Calculations on a sheet of HfTeSe4 (C2/m) (1 layer) with rVV10 yield an ionization potential of 5.83 eV.